Calculated properties

According to PBEsol, the band of the Si-O stretch of OH bonded to Si (mixed with the bend of OH bonded to Si; motion of the slab's own bonds; the higher in wavenumber of 2 such; one mode per cell) at the reacting site before the step O-SiMe3* + SiH2(NEt2)2 → O-SiH2(NEt2)* + SiMe3(NEt2) (earlier: SiMe3(NMe2) binds at O-H and loses NMe2 as HNMe2) on SiO2(101) (α-cristobalite, 4.9 single silanols/nm²) (1.6 nm² cell) (remark: not checked against measurements) has an out-of-plane IR intensity per cell of 0.0 km/mol.
According to r2SCAN, an In atom (bonded to 6 O; to 7 O without the defect; 2.41 Å from the defect) at an O vacancy holding two H (charge +2; as one H on metal and a hydroxyl; the missing O was bonded to 1 In and 2 Ga; nearest metals Ga at 2.0 Å, Ga at 2.1 Å, In at 2.4 Å, In at 3.0 Å and Ga at 3.7 Å) in amorphous In-Ga oxide (In:Ga = 2:1) (remark: such values missed their lab check, which had only other elements; a learned potential made the glass) has a ¹¹⁵In C_Q of -110 MHz and an EFG tensor asymmetry of 0.31.
According to PBEsol, an isolated Ni adatom on Rh(111) under 3% biaxial tensile strain (remark: the same calculation in r2SCAN+rVV10 missed its lab check on metal adatoms) has an adatom adsorption energy E_ads (gas-phase atom as zero, negative if bound) of -4.415 eV.
At the optB88-vdW//rev-vdW-DF2 level, Al(CH3CH(CH2)CH3)2Cl adsorbed on Al/Ru-terminated RuAl(110) (remark: the same calculation in rev-vdW-DF2 missed its lab check) shows an adsorption energy E_ads (negative = bound) of -2.60 eV and a formation energy relative to Al(s), CH4(g), HCl(g) and H2(g) of 1.17 eV.
According to PBEsol on HSE06 geometries, Cu incorporated on the Ga sublattice in zincblende GaP (charge -1, spin 1/2, about C1 symmetry, nucleus: P with 1 Cu at 2.30 Å and 3 Ga at 2.34 to 2.36 Å, 2.3 Å from the atom with the most spin) has a N↑ − N↓ in the atom's Voronoi cell of 0.165 electrons.
At the ωB97M-V/SMD//B3LYP-D4 level, the aqueous cleavage of the Si-O bond of Si(OH)3-OAs(OH)2 (a cluster model of arsenic-doped oxide) by HF2⁻ with NH4⁺ (3 further explicit waters, etchant at 1 mol/L, its parts already together, associative path) (remark: this method missed its lab check) shows an electronic energy of the pre-reaction complex with respect to the separated reactants of -54.0 kJ mol⁻¹, a TS1 electronic energy relative to the free reactants (Si-F bond forms) of -33.0 kJ mol⁻¹, an electronic energy of the first intermediate (adduct) relative to the separated reactants of -49.6 kJ mol⁻¹, an electronic energy of the hydrogen-transfer transition state (TS2) referenced to the infinitely separated reactants of -39.5 kJ mol⁻¹, a relative electronic energy of the second intermediate (adduct, separated reactants set to zero) of -48.3 kJ mol⁻¹ and a relative electronic energy of TS3 (Si-O scission, separated reactants set to zero) of -50.2 kJ mol⁻¹.
According to optB88-vdW//rev-vdW-DF2, Ir(CH2CHCH) on the Si-terminated IrSi(011) surface (axes b < a < c) with a precoverage of 2.5 Cl per nm² (1.57 nm² cell) (remark: the same calculation in rev-vdW-DF2 missed its lab check on clean surfaces) has a formation energy relative to Ir(s), CH4(g) and H2(g) of 3.18 eV and an adsorption energy difference from the bare surface (positive if weaker) of -0.14 eV.
According to r2SCAN molecular dynamics, the recoil ejection of Cl from the surface of rearranged form of bare β-Ga2O3(010), then modified (O replaced by 2 Cl: 2.9 per nm²) (kick along the outward normal to the Cl atom, which has 1 Cl-Ga bond to the surface and is outermost, 1.37 nm² cell at 0 K) (remark: not checked against measurements; from the kinematics of one elastic head-on hit from behind, so not a sputtering threshold) has a He ion energy required to give the threshold recoil in a head-on elastic collision of 13.5 eV, a Ne ion energy required to give the threshold recoil in a head-on elastic collision of 5.31 eV, an Ar ion energy required to give the threshold recoil in a head-on elastic collision of 4.93 eV, a Kr ion energy required to give the threshold recoil in a head-on elastic collision of 5.88 eV, a Xe ion energy required to give the threshold recoil in a head-on elastic collision of 7.33 eV and a lowest primary electron energy able to impart the threshold recoil of 74.0 keV.
According to r2SCAN+rVV10 on rescaled r2SCAN geometries, the S interstitial in Si2Zr (Cmcm) (most stable site, S taken from S2 gas) (remark: not checked against measurements) has a heat of solution without zero-point correction of 2.41 eV and a solution energy with zero-point vibrational energy (ZPVE) evaluated at the r2SCAN level of 2.43 eV.
According to r2SCAN+rVV10 on r2SCAN geometries, one impact of a neutral 50 eV Ar atom on Mo(110)-(2×1)-O, 0.5 ML O in threefold hollow sites (incident along the normal, on a line that passes 0.97 Å from Mo 0.1 Å below the top and 1.70 Å from Mo at the top, slab at 0 K) (remark: not checked against measurements; a longer run might end differently; one trajectory, not a mean) has a ΔE from the pre-impact slab and free projectile to the relaxed slab and everything that left it, at rest of 0.29 eV.
At the optB88-vdW//rev-vdW-DF2 level, the reaction Ir(hfac)(CO)2* → Ir(CO)2* + hfac* on Ir(211) precovered with 7.7 NH per nm² (1.82 nm² cell, hfac: hexafluoroacetylacetonate) (remark: the same calculation in rev-vdW-DF2 missed its lab check on clean surfaces' barriers; the barrier may be far too high, as the path may not begin at the reactant's lowest pose; DFT didn't follow the whole path) shows an E_TS − E(gas-phase reactant) of -1.18 eV.
According to r2SCAN on r2SCAN+rVV10 geometries, a surface Hf atom (bonded to 6 O, and to N of the adsorbate; 1.9 Å below the adsorbate-free surface's top heavy atom) beside intact adsorbed Hf(NMe2)4 on hydroxylated monoclinic (-111) HfO2 with surface densities of 2.3 × 10¹⁴ cm⁻² terminal OH, 2.3 × 10¹⁴ cm⁻² bridging OH and 2.3 × 10¹⁴ cm⁻² H2O (coverage 0.76 per nm²) (remark: at best metastable, as a reacted form is lower; a bond of the surface opens) has a Bader effective charge of hafnium in the ground state of 2.65 e and a QTAIM charge of Hf in the presence of the core hole, including the hole's charge of 2.76 e.